Computed values

When RaSc8As4Se6 in P2/m is calculated with r2SCAN, the mean atomic volume is 23.9 A^3/atom.